hexagonal CaZnPb(10-10) in P6_3mc, 12.2 Å thin film by DFT-HSE06 => computed VBM–CBM gap 0.00 eV
trigonal PtNiCuAl3 in P3m1, neutral missing Al atom (next to 6 Al, 3 Cu, 2 Ni and 3 Pt), 36-atom supercell, elemental reference states by r2SCAN+SOC (remark: doubtful) => energy of formation 1.11 eV
tetragonal La5GeSe4 in I4/m, neutral missing La atom (next to 1 Ge and 5 Se), 30 atoms per supercell by DFT-PBEsol => DOS within ~0.4 eV of E_F 0.423 states/eV per atom
tetragonal CsTcO4 by DFT-r2SCAN => formation energy -1.92 eV/atom
hexagonal Ag3Te(0001) in P6_3/mmc, 9.5 Å thin film by PET-MAD-S 1.6 (machine-learned potential) => E_surf 0.62 J/m^2
orthorhombic CrIr2 in Cmcm by DFT-PBEsol => Debye temperature from elastic constants 471.9 K
rhombohedral YScAl2N4(11-20) in R3m, 7.8 Å thin film by DFT-HSE06 => computed VBM–CBM gap 2.13 eV
orthorhombic Ti3SiO in Cmcm, Si-site As, substitution level 1/6 by HSE12s => DOS within ~0.4 eV of E_F 0.307 states/eV per atom
moissanite-6H (SiC), Si-site Mn (site 3 of 3), substitution level 1/24 by DD-RSH-CAM => net spin magnetisation per cell 3 Bohr magnetons, largest local spin magnetic moment μ_spin 3.652 Bohr magnetons
rhombohedral Sc2SiSe(11-20) in R-3m, 7.6 Å thin film by BEEF-vdW (remark: doubtful: it includes the strain energy of another functional's geometry) => E_surf 1.26 J/m^2
tetragonal Ti5MoCu2 in I4/mmm by DFT-PBEsol => average volume per atom 14.9 Å^3/atom
monoclinic Zr3GeSi in C2/m, neutral missing Zr atom (next to 2 Ge and 2 Si), 30-atom supercell, elemental reference states by PET-OMat-S (machine-learned potential) => energy of formation 2.79 eV